Simulation summary

## AlGaGeP4Zn (I-4)
r2SCAN+rVV10 results
atomic volume: 20.0 A^3/atom

## NiAlSi (F-43m), (100) surface, no spin
r²SCAN results
specific surface energy: 2.13 J m⁻²

## LiO21SV5Zn5 (P1), spin polarisation off
r2SCANh results
formation enthalpy: -2.16 eV/atom

## Al17K15Se32 (P1)
HSE results
theoretical band-gap energy (incl. SOC): 3.13 eV

## NaTi2N3 (P-3m1)
r²SCAN results
net magnetization: 0.00 μ_B/atom

## BiLiS2 (Fdd2)
r²SCAN results
volumetric mass density: 5.36 g cm⁻³
E_compound − E_competing phases: 12 meV atom⁻¹
E_coh per atom: 3.28 eV/atom

## NaSr5GeSe5 (P-42m)
r²SCAN results
atomic volume: 30.2 A^3/atom

## Au2B4NbTi2 (P-3), (0001) facet
r²SCAN results
remark: on (0001), next to Au
H2O dissociation barrier starting from the gas-phase molecule at the r2SCAN level: 1.28 eV
energy barrier for H2O dissociation from the molecularly adsorbed state (r²SCAN): 1.56 eV
H2O dissociation TS energy (r2SCAN): 1.28 eV

## O13Rb4W4 (Cmcm)
r²SCAN results
net magnetization: 0.00 μ_B/atom

## Cs2PtO2 (I4/mmm)
r2SCAN+rVV10 results
atomic volume: 26.9 A^3/atom

## Ge5N8Zn2 (P-42m)
HSE results
net magnetization: 0.00 μ_B/atom

## Al2MgTe4 (I-4), against: water
G0W0@r2SCAN results
theoretical G₀W₀ gap: 3.54 eV